With MACE-MPA-0 (machine-learned potential), we obtain for Y2Sc3N5 (space group R3m) (remark: without LO-TO splitting) a highest phonon wavenumber at q = 0 (without LO–TO splitting) of 602 cm^-1.